Calculated properties

ReO3-type ZrCaF$_{6}$, compare: mixture | PBEsol against the same mixture | E(compound) − E(competing-phase mixture) in PBEsol: -4 meV atom⁻¹
Na2ZnSnS4 in I-4, compare: mixture | PBEsol against the same mixture | E(compound) − E(competing-phase mixture) in PBEsol: 42 meV atom⁻¹
monoclinic Nb$_{2}$MgN$_{4}$ in Cc, compare: mixture | PBEsol against the same mixture | E(compound) − E(competing-phase mixture) in PBEsol: 14 meV atom⁻¹
hexagonal ordered W$_{0.8}$Mo$_{0.2}$C in P$\bar{6}$m2, compare: mixture | PBEsol against the same mixture | E(compound) − E(competing-phase mixture) in PBEsol: 1 meV atom⁻¹
trigonal CaNaC$_{9}$ in P$\bar{3}$m1, compare: mixture | PBEsol against the same mixture | E(compound) − E(competing-phase mixture) in PBEsol: -13 meV atom⁻¹
monoclinic Zn(OH)$_{2}$·2H$_{2}$O in C2, compare: mixture | PBEsol against the same mixture | E(compound) − E(competing-phase mixture) in PBEsol: 30 meV atom⁻¹
trigonal Bi$_{2}$PbMg$_{5}$ in P$\bar{3}$m1, compare: mixture | PBEsol against the same mixture | E(compound) − E(competing-phase mixture) in PBEsol: 14 meV atom⁻¹
cubic Al$_{4}$ScCu$_{3}$O$_{12}$ in Im$\bar{3}$, compare: mixture | PBEsol against the same mixture | E(compound) − E(competing-phase mixture) in PBEsol: 36 meV atom⁻¹